DFT results

Mo(110) (clean surface), reaction Mo(CO)6 → Mo(CO)5* + CO* at a full inhibitor layer of (dimethylamino)dimethyl(octyl)silane (bound by SiMe2(nOct)(NMe2) → SiC12H28N* + ½ H2; 2.6 per nm²), at a gas pressure of 10 Pa, in a 1.54 nm² simulation cell
functional: transition-state theory on rev-vdW-DF2//r2SCAN+rVV10
remark: not checked against measurements; from a constrained structure, not a true saddle; other bonds change too; the final products' energy is unknown; the inhibitors move aside, over an unknown barrier; the top may be a constrained point on the way into the layer; with estimated vibrations
log₁₀ of the net reaction rate per surface site (s⁻¹) at 150 °C, side reactions ignored: -37.9
log₁₀ of the net reaction rate per surface site (s⁻¹) at 250 °C, side reactions ignored: -31.3
log₁₀ of the net reaction rate per surface site (s⁻¹) at 350 °C, side reactions ignored: -26.8

amorphous SiO2 with 4.1 OH per nm², reaction [C6H5O3P]H* + MoO2Cl2 → [C6H5O3P]MoO2Cl* + HCl at a full inhibitor layer of phenylphosphonic acid (bound by PhPO3H2 + OH* → PC6H6O3* + H2O; 3.4 per nm²), less one molecule per cell,, 1.45 nm² cell, gas at 10 Pa
functional: transition-state theory on ωB97M-V//r2SCAN+rVV10
remark: not checked against measurements; a chelated product may be lower; one patch of a glass that a learned potential made; the slab has a lower form; with estimated vibrations
log₁₀ of the net reaction rate per surface site (s⁻¹) at 250 °C, side reactions ignored: 2.2
log₁₀ of the net reaction rate per surface site (s⁻¹) at 400 °C, side reactions ignored: 1.8
log₁₀ of the net reaction rate per surface site (s⁻¹) at 550 °C, side reactions ignored: 1.3

W(110) (clean surface), reaction Al(iBu)3 → Al(iBu)2* + iBu* (Al(iBu)3 = triisobutylaluminium) at a full inhibitor layer of aniline (bound by aniline → C6H6N* + ½ H2; 2.7 per nm²), less one molecule per cell,, at a gas pressure of 10 Pa, in a 1.48 nm² simulation cell
functional: transition-state theory on optB88-vdW//r2SCAN+rVV10
remark: not checked against measurements; from a constrained structure, not a true saddle; the product can fall back, so it assumes a further step that takes 1 s; with estimated vibrations
log₁₀ of the net reaction rate per surface site (s⁻¹) at 150 °C, side reactions ignored: -1.0
log₁₀ of the net reaction rate per surface site (s⁻¹) at 250 °C, side reactions ignored: -1.0
log₁₀ of the net reaction rate per surface site (s⁻¹) at 350 °C, side reactions ignored: -2.5

F-terminated amorphous Al2O3 (7.2 F nm⁻²), reaction Mo(PhEt)2 → Mo(PhEt)* + PhEt (Mo(PhEt)2 = bis(ethylbenzene)molybdenum), at a gas pressure of 10 Pa, in a 2.22 nm² simulation cell
functional: transition-state theory on HSE06-D3(BJ)//r2SCAN+rVV10
remark: r2SCAN+rVV10 missed its lab check on sticking probabilities; a higher saddle may lie on the way; a lower path may exist; a structure isn't fully relaxed; its electronic state is in doubt; one patch of a glass that a learned potential made; the saddle covers only part of the step; the slab has a lower form
log₁₀ of the net reaction rate per surface site (s⁻¹) at 150 °C, side reactions ignored: -17.2
log₁₀ of the net reaction rate per surface site (s⁻¹) at 250 °C, side reactions ignored: -12.9
log₁₀ of the net reaction rate per surface site (s⁻¹) at 350 °C, side reactions ignored: -10.9
log₁₀ of the net reaction rate per surface site (s⁻¹) at 450 °C, side reactions ignored: -9.4

Cu(100) (clean surface), reaction HfCp(NMe2)3 → Hf(NMe2)3* + C5H5* (HfCp(NMe2)3 = (cyclopentadienyl)tris(dimethylamido)hafnium), at a gas pressure of 10 Pa, in a 1.01 nm² simulation cell
functional: transition-state theory on rev-vdW-DF2//r2SCAN+rVV10
remark: this method missed its lab check on sticking probabilities; a higher saddle may lie on the way; crowded by its periodic images; the adsorbed molecule has a nearly broken bond; the product can fall back, so it assumes a further step that takes 1 s; with estimated vibrations
log₁₀ of the net reaction rate per surface site (s⁻¹) at 150 °C, side reactions ignored: -0.5
log₁₀ of the net reaction rate per surface site (s⁻¹) at 250 °C, side reactions ignored: -1.8
log₁₀ of the net reaction rate per surface site (s⁻¹) at 350 °C, side reactions ignored: -4.0
log₁₀ of the net reaction rate per surface site (s⁻¹) at 450 °C, side reactions ignored: -5.8

amorphous HfO2 with 6.7 OH per nm², reaction Hf(OiPr)4 → Hf(OiPr)3* + OiPr* (Hf(OiPr)4 = tetraisopropoxohafnium), 2.39 nm² cell, gas at 10 Pa
functional: transition-state theory on r2SCAN+rVV10
remark: this method missed its lab check on sticking probabilities; one patch of a glass that a learned potential made; other bonds change too; the product can fall back, so it assumes a further step that takes 1 s; the saddle may be that of another motion; with estimated vibrations
log₁₀ of the net reaction rate per surface site (s⁻¹) at 150 °C, side reactions ignored: -7.6
log₁₀ of the net reaction rate per surface site (s⁻¹) at 250 °C, side reactions ignored: -6.2
log₁₀ of the net reaction rate per surface site (s⁻¹) at 350 °C, side reactions ignored: -5.3
log₁₀ of the net reaction rate per surface site (s⁻¹) at 450 °C, side reactions ignored: -4.6

TiN(100) (clean surface), reaction C2H6ClSi* → CH3* + CH3ClSi* at a full inhibitor layer of dichlorodimethylsilane (bound by SiMe2Cl2 → SiC2H6Cl* + Cl*; 1.7 per nm²), 1.78 nm² surface unit cell
functional: transition-state theory on r2SCAN+rVV10
remark: this method missed its lab check on layers' densities and losses; faster ways of decomposing weren't searched; the product can fall back, so it assumes a further step that takes 1 s; the products may lie far above their lowest places; with estimated vibrations
log₁₀ of the net reaction rate per surface site (s⁻¹) at 150 °C, side reactions ignored: -14.8
log₁₀ of the net reaction rate per surface site (s⁻¹) at 250 °C, side reactions ignored: -12.0
log₁₀ of the net reaction rate per surface site (s⁻¹) at 350 °C, side reactions ignored: -10.1
log₁₀ of the net reaction rate per surface site (s⁻¹) at 450 °C, side reactions ignored: -8.8

Ru(0001) (clean surface), reaction AlEt3 → AlEt2* + Et* (AlEt3 = triethylaluminium) at a full inhibitor layer of butanethiol (bound by BuSH → C4H9S* + ½ H2; 5.7 per nm²), less one molecule per cell,, at a gas pressure of 10 Pa, in a 1.57 nm² simulation cell
functional: transition-state theory on optB88-vdW//r2SCAN+rVV10
remark: not checked against measurements; from a constrained structure, not a true saddle; the product can fall back, so it assumes a further step that takes 1 s; the top may be a constrained point on the way into the layer; with estimated vibrations
log₁₀ of the net reaction rate per surface site (s⁻¹) at 150 °C, side reactions ignored: -10.4
log₁₀ of the net reaction rate per surface site (s⁻¹) at 250 °C, side reactions ignored: -11.5
log₁₀ of the net reaction rate per surface site (s⁻¹) at 350 °C, side reactions ignored: -12.1

wurtzite CoO(0001) with 5.7 bridging OH per nm² (a model of cobalt's native oxide), reaction [C6H6N]* + MoO2Cl2 → Cl* + [C6H6N]MoO2Cl at a full inhibitor layer of aniline (bound by aniline + OH* → C6H6N* + H2O; 3.6 per nm²), less one molecule per cell,, 1.40 nm² cell, gas at 10 Pa
functional: transition-state theory on HSE06-D3(BJ)//r2SCAN+rVV10
remark: not checked against measurements; an unconfirmed saddle; other bonds change too; with estimated vibrations
log₁₀ of the net reaction rate per surface site (s⁻¹) at 250 °C, side reactions ignored: 2.6
log₁₀ of the net reaction rate per surface site (s⁻¹) at 400 °C, side reactions ignored: 4.2
log₁₀ of the net reaction rate per surface site (s⁻¹) at 550 °C, side reactions ignored: 4.1

disordered RuO2/Ru(0001) with 3.8 OH nm⁻², a stand-in for ruthenium's native oxide, reaction O-H* + Ru(EtCp)2 → O-Ru(EtCp)* + EtCpH (Ru(EtCp)2 = bis(ethylcyclopentadienyl)ruthenium) at a full inhibitor layer of acetylacetone (enol) (bound by Hacac + OH* → C5H7O2* + H2O; 2.5 per nm²), less one molecule per cell,, at a gas pressure of 10 Pa, in a 1.57 nm² simulation cell
functional: transition-state theory on optB88-vdW//r2SCAN+rVV10
remark: not checked against measurements; from a constrained structure, not a true saddle; its electronic state is in doubt; one patch of a glass that a learned potential made; with estimated vibrations
log₁₀ of the net reaction rate per surface site (s⁻¹) at 150 °C, side reactions ignored: -13.3
log₁₀ of the net reaction rate per surface site (s⁻¹) at 250 °C, side reactions ignored: -8.8
log₁₀ of the net reaction rate per surface site (s⁻¹) at 350 °C, side reactions ignored: -7.5

amorphous WO3 with an OH density of 4.1 nm⁻², as a model of native W oxide, reaction O-H* + MoCl5 → O-MoCl4* + HCl at a full inhibitor layer of trimethoxy(propyl)silane (bound by Si(nPr)(OMe)3 + H* → SiC5H13O2* + CH4O; 2.0 per nm²), less one molecule per cell,, at a gas pressure of 10 Pa, in a 1.46 nm² simulation cell
functional: transition-state theory on rev-vdW-DF2//r2SCAN+rVV10
remark: not checked against measurements; from a constrained structure, not a true saddle; one patch of a glass that a learned potential made; with estimated vibrations
log₁₀ of the net reaction rate per surface site (s⁻¹) at 250 °C, side reactions ignored: -1.9
log₁₀ of the net reaction rate per surface site (s⁻¹) at 400 °C, side reactions ignored: -1.5
log₁₀ of the net reaction rate per surface site (s⁻¹) at 550 °C, side reactions ignored: -1.3

amorphous Ta2O5 with 4.7 OH per nm², carrying the product of Mo(cht)(CO)3 → Mo(cht)(CO)2* + CO, reaction Mo(cht)(CO)2* + H2 → Mo(cht)(CO)(H2)* + CO, 1.27 nm² cell, gas at 10 Pa
functional: transition-state theory on optB88-vdW//r2SCAN+rVV10
remark: not checked against measurements; one patch of a glass that a learned potential made; the ligand could probably leave far faster unaided; the slab has a lower form; with estimated vibrations
log₁₀ of the net reaction rate per surface site (s⁻¹) at 150 °C, side reactions ignored: -14.0
log₁₀ of the net reaction rate per surface site (s⁻¹) at 250 °C, side reactions ignored: -10.1
log₁₀ of the net reaction rate per surface site (s⁻¹) at 350 °C, side reactions ignored: -7.5
log₁₀ of the net reaction rate per surface site (s⁻¹) at 450 °C, side reactions ignored: -5.5

hydroxylated ZrO2(-111) in the monoclinic phase, with 4.5 bridging OH/nm², reaction O-H* + Ru(EtCp)(dmpd) → O-Ru(EtCp)* + Hdmpd (Ru(EtCp)(dmpd) = (2,4-dimethylpentadienyl)(ethylcyclopentadienyl)ruthenium), at a gas pressure of 10 Pa, in a 1.33 nm² simulation cell
functional: transition-state theory on r2SCAN+rVV10
remark: this method missed its lab check on sticking probabilities
log₁₀ of the net reaction rate per surface site (s⁻¹) at 150 °C, side reactions ignored: -5.8
log₁₀ of the net reaction rate per surface site (s⁻¹) at 250 °C, side reactions ignored: -4.8
log₁₀ of the net reaction rate per surface site (s⁻¹) at 350 °C, side reactions ignored: -4.0
log₁₀ of the net reaction rate per surface site (s⁻¹) at 450 °C, side reactions ignored: -3.4